Computed values

r²SCAN predicts that MgTi4SnC2 (P-6m2) has a main component V$_{zz}$ of the EFG tensor at C of 0.18 ×10²¹ V/m² and a η$_Q$(C) of 0.00.
r²SCAN gives CaPd$_{10}$P$_3$ (Fm-3m) a color coordinate L* of 78, an a* coordinate in CIELAB color space of 4, a colour coordinate b* of 8 and a chroma (C*$_{ab}$) of 9.
r2SCAN+rVV10 predicts that C$_6$H$_{12}$N$_2$O$_8$S$_3$Zn (P2$_1$) has a dE_g/dP of -47.4 meV/GPa, a calculated band-gap deformation potential dE_g/d ln V of 1.06 eV, a calculated change in the smallest direct energy gap per unit volumetric strain of 1.11 eV and a bulk modulus −V(∂P/∂V) of 22.4 GPa.
r²SCAN predicts that AgPd$_2$F$_6$ (C2/m) has a single-crystal elastic constant C44 of 14.8 GPa, a single-crystal elastic constant C55 of 8.0 GPa, a single-crystal elastic constant C66 of 7.6 GPa, a single-crystal elastic constant C15 of -5.7 GPa, a single-crystal elastic constant C25 of 9.5 GPa and a single-crystal elastic constant C35 of 4.6 GPa.
r²SCAN gives PrCo2Ge2 (I4/mmm) a number of electrons in occupied 5d states per Pr atom of 2.3, a praseodymium 5d band centre (filled states only, Fermi level at zero) of -2.62 eV, a number of electrons in occupied 3d states per Co atom of 7.9, a cobalt 3d band centre (filled states only, Fermi level at zero) of -1.94 eV, a number of electrons in occupied 4s states per Ge atom of 1.4 and a germanium 4s band centre (filled states only, Fermi level at zero) of -9.17 eV.
r²SCAN gives Ba$_2$InRuO$_6$ (P-3m1) a Curie–Weiss temperature of -127 K.
r²SCAN gives Zn$_2$Ta$_2$O$_7$ (C2/c) a main component V$_{zz}$ of the EFG tensor at Zn of -4.47 ×10²¹ V/m², a η$_Q$(Zn) of 0.61, a magnitude of C$_Q$(Zn) of 13.2 MHz, a highest pure quadrupole resonance frequency of zinc of 3.72 MHz, a main component V$_{zz}$ of the EFG tensor at Ta of -16.0 ×10²¹ V/m² and a η$_Q$(Ta) of 0.29.
r²SCAN predicts that SrRh$_6$GeSb$_3$ (P-6m2) has a bulk resistivity times mean free path along the axis where the product is largest of 24.1 ×10⁻¹⁶ Ω m².
r²SCAN gives C$_{16}$H$_{12}$N$_2$O$_5$Zn (P2$_1$) an electronic band gap at the r2SCAN level without SOC of 2.94 eV.
r2SCAN+U gives tetragonal Sr2FeSnO6 (P4/mmm) a main component V$_{zz}$ of the EFG tensor at Sn of 8.27 ×10²¹ V/m² and a η$_Q$(Sn) of 0.00.
r²SCAN gives Ta2Fe3Si (P63/mmc) a N(E$_F$) of 0.98 per eV per atom.
r²SCAN gives Ir4Ga3Al (P4/mmm) an imaginary part of the interband dielectric function at 0.5 eV of 32, an imaginary part of the interband dielectric function at 0.75 eV of 28, an imaginary part of the interband dielectric function at 1 eV of 30, an imaginary part of the interband dielectric function at 1.25 eV of 25, an imaginary part of the interband dielectric function at 1.5 eV of 21 and an imaginary part of the interband dielectric function at 2 eV of 16.